DFT results

MgSc4AgZn2 (R-3m) was studied in DFT-PBEsol (remark: without LO-TO splitting), where its highest Γ-point phonon frequency equals 287 1/cm.

The (010) surface of Pu2Pt (Pnma) (8.2 Å film) was studied in DFT (r2SCAN), where its theoretical bandgap energy equals 0.00 eV.